Calculated properties

gaseous RuF(CO)3⁻, singlet, anion of: tricarbonylfluororuthenium; ωB97X-D3(BJ); largest C-Ru-F angle: 169 degrees